Task: estimate the HSE06 on r2SCAN geometries result for a Ga atom (bonded to 4 O; 3.25 Å from the defect) at interstitial H (charge +1; as a hydroxyl; nearest metals Zn at 2.4 Å, Zn at 2.5 Å, Zn at 2.6 Å, In at 2.7 Å and Zn at 2.9 Å) in amorphous InGaZnO4 (a-InGaZnO4) (remark: such values missed their lab check; a learned potential made the glass; includes a lasting rearrangement of the glass).
Answer: ⁷¹Ga quadrupole coupling constant (C_Q) 16.8 MHz